First-principles data

r2SCAN meta-GGA predicts that Au3 La3 Pt2 in Cmcm has an interband ε2 (3 eV) of 12 and an interband ε2 (5 eV) of 7.4.